Calculated properties

With MACE-MPA-0 (machine-learned potential), we obtain for a (11$\bar{2}$0) slab of Ti$_{4}$InSbN$_{2}$ [P$\bar{6}$m2, #187] (thickness t = 4.7 Å) an E$_{surf}$ of 1.53 J m-2.
Calculations on Mo substituting for Cr (next to 8 Al and 6 Cr) in CrAl [Pnma] (1 in 16) with PBEsol (remark: doubtful) yield a highest spin moment of any atom of 0.165 μB.
Calculations on ScGaAl$_{2}$N$_{4}$ [Pm, #6] with LDA (remark: doubtful: it includes the strain energy of another functional's geometry) yield a heat of formation of -1.47 eV atom⁻¹.
Calculations on a neutral oxygen monovacancy (site 3 of 4) in SnGe$_{3}$O$_{8}$ [P2/m, #10] (simulation box of 48 atoms) with r²SCAN yield an average nearest-neighbor outward relaxation at the defect site of -0.007 Å and a largest host-atom relaxation distance of 0.180 Å.
Calculations on V substituting for Zr (site 2 of 2) in Zr3Ni4Bi2Sb2 [Fmm2] (1 in 9) with PET-OMat-S (machine-learned potential) yield an energy of substitution of 2.03 eV.
Calculations on antimony on the tellurium site (6-fold site) in BaYCuTe$_{3}$ [Cmcm, #63] (on 1 of 18 sublattice sites) with WC (remark: doubtful: it includes the strain energy of another functional's geometry) yield an energy of substitution of 1.62 eV.
With HSE06, we obtain for a (001)-oriented film of TiPtAu (approximately 8 Å thick, indexed in the ordered unit cell, with Cu on the outermost Au sites) a work function of 4.84 eV.
Calculations on SnGe2Te3 [Cm] with r²SCAN yield a lattice parameter a of 7.903 Å, a b lattice parameter of 4.278 Å and a unit-cell parameter c of 21.18 Å.
Calculations on the (001) surface of SrMgSn [Pnma] (13.1 Å film) with TM yield a CBM depth below vacuum of 2.28 eV.
Calculations on a (100) slab of VCoGe [Pnma, #62] (thickness t = 14.9 Å) with PET-OMAD-S (machine-learned potential) yield an E$_{surf}$ of 2.35 J m-2.
Calculations on hafnium on the titanium site in Ti$_{3}$Rh$_{2}$In$_{3}$ [P$\bar{6}$2m, #189] (on 1 of 9 sublattice sites) with r²SCAN yield an energy of substitution of -0.10 eV.
Calculations on the (110) surface of BeSnSb2 [I-42d] (6.4 Å film) with r²SCAN yield a work function of 4.87 eV.
Calculations on a 2D form of WMoSSe$_{3}$ [P2$_{1}$/m, #11] (number of layers: 1) with r2SCAN+D3(BJ)-ATM (remark: doubtful) yield an E$_{vac}$ − E$_{VBM}$ of 5.73 eV.
Experimentally, undoped CdS (phase not stated) has a band gap of 2.4 eV (bulk macrocrystals). With r²SCAN, we obtain for tin on the sulfur site in rock salt cadmium sulfide (on 1 of 16 sublattice sites) a calculated maximum gap around the Fermi energy of 0.408 eV and a calculated gap between the highest occupied and lowest unoccupied levels of 0.000 eV.
Calculations on a (100) slab of AuZn$_{5}$ [P2$_{1}$/m, #11] (thickness t = 7.7 Å) with HSE06 yield an electronic DOS in a window of about ±0.2 eV centered on the Fermi energy of 0.307 states/eV per atom.
With PET-MAD-S 1.6 (machine-learned potential), we obtain for a (110) slab of Rh$_{3}$Cu$_{7}$ [C2/m, #12] (thickness t = 14.1 Å) an E$_{surf}$ of 2.10 J m-2.
Calculations on a (001) slab of Pt$_{2}$Ni [I4$_{1}$/amd, #141] (thickness t = 22.8 Å) with r2SCAN+rVV10 yield a work function of 5.48 eV.
Calculations on sulfur on the nitrogen site in WN$_{2}$ (tungsten dinitride) [Fd$\bar{3}$m, #227] (on 1 of 16 sublattice sites) with r2SCAN+D3(BJ) yield an energy of substitution of 0.09 eV.
With HSE06, we obtain for Cs$_{2}$Hg$_{3}$Ge$_{2}$S$_{8}$ [P$\bar{1}$, #2] a calculated electronic band gap of 2.95 eV.
In the lab, GaN (P63mc) shows a density of 6.095 g/cm³. With r2SCAN+rVV10, we obtain for GaN [P-6m2] a mass density of 5.297 g cm⁻³, a mean nearest-neighbor separation of 1.850 Å and an average distance between Ga and its 3 nearest neighbours of 1.850 Å.
With r²SCAN, we obtain for a (110)-oriented film of La$_{5}$ScZn$_{4}$ (~8 Å thick) a calculated electronic band gap of 0.00 eV.
Calculations on a neutral astatine monovacancy in a sheet of CdAt$_{2}$ (At-rich limit, 36-atom supercell) with TPSS (remark: doubtful: it includes the strain energy of another functional's geometry) yield a defect formation enthalpy ΔH$_{f}$ of 2.21 eV.
Calculations on bismuth on the tellurium site in PdTe (palladium monotelluride) [R3m, #160] (6.67% Bi doping) with r²SCAN yield a lattice parameter a of 11.23 Å, a unit-cell parameter c of 3.773 Å, a mean distance between the dopant and its 5 nearest neighbours of 2.781 Å and a relative change in mean atomic volume of 0.303 %.
With r2SCAN+rVV10, we obtain for a (11$\bar{2}$0) slab of CsMnBiCl$_{6}$ [P312, #149] (thickness t = 6.8 Å) a magnetic moment per atom of 0.56 μB/atom.